DFT results

r2SCAN predicts that the Ga-doped a-Ti0.50(Si,Ge)0.50/Si0.5Ge0.5 contact (wide sample 1, dopant on Si site 1 in plane 3, coordination: 2 Ge + 2 Si) has a dopant-induced volume change ΔV of 0.989 Å^3, an energy left over after taking out the dopant atom of -6e-05 eV and an unsigned residual change in volume following dopant removal of 0.14 Å^3.